Computed values

r2SCAN+U gives Be4Al5Mo3O16 (Pm) a calculated energy band gap of 4.08 eV.

DFT (PBEsol) gives CrCoSi (P3m1) a magnetization M of 0.33 μB per atom.

r2SCAN+rVV10 predicts that Hf5Sn2Se12 (R-3m) has a formation energy of -1.29 eV atom⁻¹.

r2SCAN meta-GGA gives Pd2Au2PbSb3 (Imm2) a formation energy of -0.23 eV atom⁻¹.